Simulation summary

We ran r²SCAN+rVV10 on rhombohedral NaSn2As2 (space group R-3m, #166) and found that its width of the transparency window above the lowest plasmon is 0.18 eV, its spectral width of the hyperbolic region is 0.06 eV, its metric chroma (C*) is 2, its L* colour parameter is 71, its a* is -2 and its color coordinate b* is 0.00.
We ran r²SCAN+rVV10 on orthorhombic KCu2S2 (space group Pnma, #62) and found that its width of the transparency window above the lowest plasmon is 0.37 eV, its spectral width of the hyperbolic region is 0.00 eV, its metric chroma (C*) is 14, its L* colour parameter is 35, its a* is -13 and its color coordinate b* is -4.
When rhombohedral Cs2Ag3BH4 (space group R3m, #160) is calculated with r²SCAN+rVV10, the width of the transparency window above the lowest plasmon is 0.58 eV, the spectral width of the hyperbolic region is 1.46 eV, the metric chroma (C*) is 25, the L* colour parameter is 79, the a* is -5 and the color coordinate b* is 24.
When tetragonal Rb2Na3Mg2Sb6 (space group P4mm, #99) is calculated with r2SCAN, the width of the transparency window above the lowest plasmon is 0.06 eV, the spectral width of the hyperbolic region is 1.33 eV, the metric chroma (C*) is 53, the L* colour parameter is 82, the a* is -11 and the color coordinate b* is 52.
When hexagonal CsScI3 (space group P63/mmc, #194) is calculated with r²SCAN+rVV10, the width of the transparency window above the lowest plasmon is 2.68 eV, the minimum ħω_p over polarizations is 0.85 eV and the solar absorptance of a flat surface is 83 %.
We ran r2SCAN on Ba2BiMgO6 (space group Fm-3m) and found that its width of the transparency window above the lowest plasmon is 1.85 eV, its spectral width of the hyperbolic region is 0.00 eV, its metric chroma (C*) is 9, its L* colour parameter is 35, its a* is -6 and its color coordinate b* is -7.
When trigonal ordered Ba0.5Sr1.5As (space group P-3m1, #164) is calculated with r2SCAN, the width of the transparency window above the lowest plasmon is 0.24 eV, the spectral width of the hyperbolic region is 0.47 eV, the metric chroma (C*) is 3, the L* colour parameter is 59, the a* is -1 and the color coordinate b* is 2.
We ran r²SCAN+rVV10 on TlIBr (space group I-4m2) and found that its width of the transparency window above the lowest plasmon is 1.00 eV, its spectral width of the hyperbolic region is 3.02 eV, its metric chroma (C*) is 2, its L* colour parameter is 70, its a* is -1 and its color coordinate b* is 2.
We ran r²SCAN+rVV10 on tetragonal YInTe (space group P4/nmm, #129) and found that its width of the transparency window above the lowest plasmon is 0.00 eV, its spectral width of the hyperbolic region is 0.14 eV, its metric chroma (C*) is 10, its L* colour parameter is 67, its a* is -2 and its color coordinate b* is -10.
We ran r2SCAN on cubic Li2AuAl (space group F-43m, #216) and found that its width of the transparency window above the lowest plasmon is 0.00 eV, its spectral width of the hyperbolic region is 0.00 eV, its metric chroma (C*) is 12, its L* colour parameter is 95, its a* is -4 and its color coordinate b* is 12.
We ran r2SCAN on tetragonal Ba2TaO4 (space group I4/mmm, #139) and found that its width of the transparency window above the lowest plasmon is 3.04 eV, its spectral width of the hyperbolic region is 0.43 eV, its metric chroma (C*) is 25, its L* colour parameter is 29, its a* is 25 and its color coordinate b* is -3.
We ran r²SCAN+rVV10 on Ca2PtCuP2 (space group P-6m2) and found that its width of the transparency window above the lowest plasmon is 0.00 eV, its spectral width of the hyperbolic region is 0.67 eV, its metric chroma (C*) is 7, its L* colour parameter is 68, its a* is -2 and its color coordinate b* is 7.
We ran r2SCAN on trigonal Ag2IrBr6 (space group P-31m, #162) and found that its width of the transparency window above the lowest plasmon is 0.00 eV, its spectral width of the hyperbolic region is 0.00 eV, its metric chroma (C*) is 4, its L* colour parameter is 46, its a* is -4 and its color coordinate b* is 0.00.
When hexagonal Li2NiN (space group P6/mmm, #191) is calculated with r²SCAN+rVV10, the width of the transparency window above the lowest plasmon is 0.00 eV, the spectral width of the hyperbolic region is 0.61 eV, the metric chroma (C*) is 4, the L* colour parameter is 74, the a* is -1 and the color coordinate b* is 4.
When cubic Li3Mg4Ge4 (space group P-43m, #215) is calculated with r2SCAN, the width of the transparency window above the lowest plasmon is 0.00 eV, the spectral width of the hyperbolic region is 0.00 eV, the metric chroma (C*) is 64, the L* colour parameter is 77, the a* is 6 and the color coordinate b* is 63.
We ran r2SCAN on cubic RaAu (space group Pm-3m, #221) and found that its width of the transparency window above the lowest plasmon is 0.00 eV, its spectral width of the hyperbolic region is 0.00 eV, its metric chroma (C*) is 53, its L* colour parameter is 77, its a* is -7 and its color coordinate b* is 52.
We ran r²SCAN+rVV10 on orthorhombic HgI4 (space group Cmcm, #63) and found that its width of the transparency window above the lowest plasmon is 0.00 eV, its spectral width of the hyperbolic region is 1.91 eV, its metric chroma (C*) is 32, its L* colour parameter is 63, its a* is 20 and its color coordinate b* is 25.
We ran r2SCAN on hexagonal NaPtB (space group P-6m2, #187) and found that its width of the transparency window above the lowest plasmon is 0.00 eV, its spectral width of the hyperbolic region is 0.46 eV, its metric chroma (C*) is 39, its L* colour parameter is 62, its a* is 33 and its color coordinate b* is -21.
We ran r2SCAN on tetragonal ordered Ba0.5Sr0.5NbO3 (space group P4/mmm, #123) and found that its width of the transparency window above the lowest plasmon is 0.53 eV, its L* colour parameter is 60, its a* is 58, its color coordinate b* is 57, its minimum ħω_p over polarizations is 4.65 eV and its LSPR quality factor −ε′/ε″ (λ = 633 nm) is 4.41.
We ran r2SCAN on tetragonal Li4Au2InSn (space group P-4m2, #115) and found that its width of the transparency window above the lowest plasmon is 0.00 eV, its spectral width of the hyperbolic region is 0.00 eV, its metric chroma (C*) is 61, its L* colour parameter is 90, its a* is -10 and its color coordinate b* is 60.
We ran r2SCAN on tetragonal AcBiTe (space group P4/nmm, #129) and found that its width of the transparency window above the lowest plasmon is 0.00 eV, its spectral width of the hyperbolic region is 1.56 eV, its metric chroma (C*) is 17, its L* colour parameter is 54, its a* is 14 and its color coordinate b* is -9.
We ran r²SCAN+rVV10 on rhombohedral Nb4C2SCl2 (space group R3m, #160) and found that its width of the transparency window above the lowest plasmon is 0.00 eV, its spectral width of the hyperbolic region is 0.50 eV, its metric chroma (C*) is 29, its L* colour parameter is 81, its a* is -10 and its color coordinate b* is 27.
When tetragonal YC2 is calculated with r²SCAN+rVV10, the width of the transparency window above the lowest plasmon is 0.65 eV, the spectral width of the hyperbolic region is 0.25 eV, the metric chroma (C*) is 11, the L* colour parameter is 97, the a* is -3 and the color coordinate b* is 11.
We ran r²SCAN+rVV10 on monoclinic WOCl2 (space group C2/m, #12) and found that its width of the transparency window above the lowest plasmon is 1.04 eV, its spectral width of the hyperbolic region is 1.26 eV, its metric chroma (C*) is 26, its L* colour parameter is 67, its a* is -7 and its color coordinate b* is 25.